DFT results

Task: estimate the r2SCAN molecular dynamics result for the recoil ejection of Cl from the surface of Si(100)-(2×1), with one OH and one H on each dimer, and every OH on the same side of the row, then modified (OH replaced by Cl: 1.7 per nm²) (kick along the outward normal to the Cl atom, which has 1 Cl-Si bond to the surface and lies 0.10 Å below the highest atom, 1.18 nm² cell at 0 K) (remark: this method missed its lab check on differences between elements' cohesive energies).
Answer: critical recoil energy 4.88 eV and recoil threshold energy normalised by the frozen-atom removal energy 1.17